{"compound": "SiZr₂GeO₈", "space_group": "Pmm2", "method": "HSE06@PBE", "theoretical bandgap energy [eV]": 3.11}
{"compound": "InSc₃N₄ (indium scandium nitride)", "space_group": "P6̄m2", "system": "+1.5% shear strain between [11-20] and [0001]", "method": "HSE06+D3(BJ)-ATM", "theoretical bandgap energy [eV]": 2.18}
{"compound": "α-plumbous fluoride", "space_group": "Pnma", "method": "r2SCAN", "theoretical bandgap energy [eV]": 4.77, "expt.": "PbF2 (phase not stated): band gap = 5.8 eV (300 K)"}
{"compound": "Bi2RuFeO6", "space_group": "P4/mmm", "system": "at 8 GPa", "method": "PBE+U", "theoretical bandgap energy [eV]": 0.00}